Computed values

compound  space group  case  theory  result
ordered HgS0.5Te0.5  R3m  (11-20) slab, 4.4 Å thick film  GGA-PBE  electron affinity 3.92 eV
IrPtGeSi  Pmn21  (100) slab, 5.4 Å thick film  GGA-PBEsol  work function 4.86 eV